ScZr3N4 (R-3m) by r²SCAN -> bulk modulus B0 249 GPa
Gd3 O24 Y13 (P1) by r²SCAN -> bulk modulus B0 147 GPa
Cu1 O8 P2 Sr2 (C2/m) by r2SCAN+U -> bulk modulus B0 74 GPa
Ba3CdO4 (R-3c) by r²SCAN -> bulk modulus B0 74 GPa
In1 Ti2 (P-3m1) by r²SCAN -> bulk modulus B0 104 GPa
Ge1 In1 Se3 (P-31m) by r2SCAN+rVV10 -> bulk modulus B0 32 GPa
B1 N1 Ta2 (Cmcm) by r²SCAN -> bulk modulus B0 327 GPa
Ba1 C6 (P6_3/mmc) by r²SCAN -> bulk modulus B0 147 GPa
Ba1 F4 Fe1 (Cmc2_1) by r²SCAN -> bulk modulus B0 59 GPa
Hf2 Sb3 Sn1 (P-4m2) by r2SCAN+rVV10 -> bulk modulus B0 97 GPa
Ca1 Cu9 Mg2 (P6_3/mmc) by r²SCAN -> bulk modulus B0 104 GPa
anti-Ruddlesden–Popper Ca4As2O (I4/mmm), no spin by r²SCAN -> bulk modulus B0 62 GPa
Bi4 Se1 Y5 (I4/m) by r2SCAN+rVV10 -> bulk modulus B0 64 GPa
La5 Ni6 (Cmmm) by r²SCAN -> bulk modulus B0 58 GPa
Ba4 O12 Sn3 Ti1 (P4/mmm) by r²SCAN -> bulk modulus B0 164 GPa
Al2 Mg1 S4 (P-3m1) by r2SCAN+rVV10 -> bulk modulus B0 43 GPa